DFT results

Q: What does r2SCAN give for K2S2O6 in P321?
A: The density is 2.28 g/cm³, the energy above competing phases is 27 meV/atom and the cohesive energy is 4.24 eV/atom.
In experiments on it, the density is 2.278 g/cm³ (hexagonal).

Task: estimate the r2SCAN result for half-Heusler LiZnP.
Answer: density 3.77 g/cm³, energy above competing phases 139 meV/atom and cohesive energy 2.66 eV/atom

Task: estimate the r2SCAN result for NdZnAsO in P4/nmm.
Answer: density 6.77 g/cm³ and energy above competing phases -91 meV/atom

Q: What does r2SCAN give for Li4MgGe in P6/mmm?
A: The density is 2.11 g/cm³, the energy above competing phases is 38 meV/atom, the cohesive energy is 2.25 eV/atom and the states at Fermi level is 0.17 per eV per atom.

Q: What does r2SCAN give for BaGdZn2Ge2 in P63/mmc?
A: The density is 6.59 g/cm³, the energy above competing phases is 8 meV/atom, the cohesive energy is 3.45 eV/atom and the states at Fermi level is 0.24 per eV per atom.

Task: estimate the r2SCAN result for BaRuO4 in P21/c.
Answer: density 4.85 g/cm³, energy above competing phases 2 meV/atom and cohesive energy 5.09 eV/atom

Task: estimate the r2SCAN result for Y2ZnSi3 in Imm2.
Answer: density 4.74 g/cm³, energy above competing phases -9 meV/atom, cohesive energy 4.67 eV/atom and states at Fermi level 0.18 per eV per atom

Task: estimate the r2SCAN result for Fe5Ga in C2/m.
Answer: density 8.07 g/cm³, energy above competing phases -5 meV/atom, cohesive energy 4.45 eV/atom and states at Fermi level 0.47 per eV per atom